Formula, Space group, System, Theory, Result
Ca2Rh3In, R-3m, -, rVV10, enthalpy of formation -0.49 eV per atom
As2BaCu, "Cmcm, #63", -1.5% biaxial strain in the (001) plane, TM, density of states N(E) averaged over approximately EF ± 0.2 eV 0.342 states/eV per atom
AuV, "Pmma, #51", -, DFT-LDA, lowest optical phonon frequency at Γ (imaginary shown as negative) 80.27 cm⁻¹
TiPd2, I4/mmm, +1% uniaxial strain along [100], DFT (PBEsol), lowest optical phonon frequency at Γ (imaginary shown as negative) 140.7 cm⁻¹